First-principles data

Sr₂Au₂ZnSi₅ (Amm2) by mBEEF => DOS near E_F (about ±0.2 eV) 0.361 states/eV per atom
K₂Te (Fm3̄m), +1.5% uniaxial strain along [001] by DFT-HSE06 => calculated minimum direct band gap 2.932 eV, energy difference ΔE with respect to the unstrained lattice 0.588 meV atom⁻¹, stress along the uniaxial loading direction (positive for tension) 0.289 GPa